First-principles data

w-AlN, beryllium-on-aluminum substitution next to a beryllium-on-aluminum substitution (Be_Al–Be_Al), Cs geometry, charge q = -1
functional: PBEsol at r²SCAN's lattice
avg. Be–N separation (3 N neighbours, Be of the defect nearer to its closest N): 1.724 Å
average Be–N bond length (3 bonds) for the defect Be atom farther from its nearest N: 1.783 Å